Crystal; Symmetry; Method; avg. Bader vol. (Sc) [Å3]; avg. Bader vol. (Mg) [Å3]; avg. Bader vol. (Ag) [Å3]
ScMg5Ag4; P4/mmm, tetragonal; r²SCAN; 19.5; 9.9; 30.6